Simulation summary

monoclinic BiTi2O6 (space group #12); r²SCAN+rVV10; enthalpy of formation: -2.61 eV atom⁻¹
triclinic SrV2O4Se2 (space group #1); r2SCAN; enthalpy of formation: -2.24 eV atom⁻¹
orthorhombic Ba2Sc2Se5 (space group #62); r2SCAN; enthalpy of formation: -2.10 eV atom⁻¹
monoclinic Sn2VO4F (space group #4); r²SCAN+rVV10; enthalpy of formation: -2.17 eV atom⁻¹
CsAgI2 (space group C2/c); r2SCAN; enthalpy of formation: -1.05 eV atom⁻¹
monoclinic FeNiAs2 (space group #11); r2SCAN; enthalpy of formation: -0.18 eV atom⁻¹
orthorhombic Gd2Zn2O5 (space group #62); r2SCAN; enthalpy of formation: -2.71 eV atom⁻¹
GeSb2Se5 (space group P2/m); r²SCAN+rVV10; enthalpy of formation: -0.24 eV atom⁻¹
monoclinic HfO(CO3) (space group #14), spin polarization neglected; r²SCAN+rVV10; enthalpy of formation: -2.54 eV atom⁻¹
tetragonal SrZnSn5 (space group #139); r2SCAN; enthalpy of formation: -0.14 eV atom⁻¹
monoclinic Tl2Hg3Te4 (space group #15); PBEsol; enthalpy of formation: -0.17 eV atom⁻¹
hexagonal Y2TiSnO6 (space group #187); r²SCAN+rVV10; enthalpy of formation: -3.07 eV atom⁻¹
tetragonal KSrGeNbO6 (space group #129); r2SCAN; enthalpy of formation: -2.62 eV atom⁻¹
trigonal Sb14B19N19Te14S7 (space group #143); r²SCAN+rVV10; enthalpy of formation: -0.79 eV atom⁻¹
hexagonal YScO3 (space group #185); r2SCAN; enthalpy of formation: -3.84 eV atom⁻¹
monoclinic MgCr2ZrTe5 (space group #8); r²SCAN+rVV10; enthalpy of formation: -0.73 eV atom⁻¹
orthorhombic Y2MgZrSe6 (space group #43), spin polarization neglected; r²SCAN+rVV10; enthalpy of formation: -1.81 eV atom⁻¹
orthorhombic MoN (space group #36); r2SCAN; enthalpy of formation: -0.52 eV atom⁻¹; vs expt.: MoN (phase not stated): formation enthalpy = -17 kcal/mol
MnGeS3 (space group P63/mmc); r²SCAN+rVV10; enthalpy of formation: -0.50 eV atom⁻¹
orthorhombic Sr3MoTe5 (space group #28); r2SCAN; enthalpy of formation: -1.40 eV atom⁻¹
trigonal Cu3GaO6 (space group #164); r2SCAN; enthalpy of formation: -0.85 eV atom⁻¹
trigonal GaMo3N5 (space group #157); r2SCAN; enthalpy of formation: -0.47 eV atom⁻¹
MgFe2Ir4Al (space group I41/amd); r2SCAN; enthalpy of formation: -0.49 eV atom⁻¹
monoclinic MgInZrN3 (space group #11); r2SCAN; enthalpy of formation: -1.03 eV atom⁻¹
triclinic CdMn2WO6 (space group #2); r²SCAN+U+rVV10; enthalpy of formation: -1.98 eV atom⁻¹
monoclinic SrNiAg (space group #11); r2SCAN; enthalpy of formation: -0.13 eV atom⁻¹
orthorhombic Sr3Al5P (space group #63); r2SCAN; enthalpy of formation: -0.47 eV atom⁻¹
orthorhombic BeGaSiP3 (space group #17); r²SCAN+rVV10; enthalpy of formation: -0.46 eV atom⁻¹
tetragonal Sr2HfZn (space group #123); r2SCAN; enthalpy of formation: -0.11 eV atom⁻¹
monoclinic HfMo2O5 (space group #12); r2SCAN; enthalpy of formation: -2.45 eV atom⁻¹
monoclinic Zr4RhSi4 (space group #12); r2SCAN; enthalpy of formation: -1.04 eV atom⁻¹
cubic Mn3P (space group #221); r2SCAN; enthalpy of formation: -0.26 eV atom⁻¹